Simulation summary

r2SCAN meta-GGA gives oxygen vacancy near the a-HfO2/a-SiO2 interface (model 2) (d_int = 1.0 Å (in a-HfO2, from interface #1)) (remark: one site in one model; a lower structure may be missing; the same calculation in HSE06 missed its lab check) a transition level above valence band of amorphous HfO2 (+2/+1) of 2.92 eV.
HSE06 hybrid DFT gives H_i point defect near the interface of a-HfO2 on a-Al2O3 (z = 1.9 Å into a-Al2O3 (z = 0 at interface 1), nearest bonded atoms 1 O at q = +1 and 2 Al at q = -1) (remark: one site in one model; not converged with the cell's size; this method missed its lab check) a transition level above valence band of amorphous HfO2 (+1/-1) of 3.93 eV, a transition level below conduction band of amorphous HfO2 (+1/-1) of 1.62 eV, a transition level above valence band of amorphous Al2O3 (+1/-1) of 4.01 eV and a transition level below conduction band of amorphous Al2O3 (+1/-1) of 1.42 eV.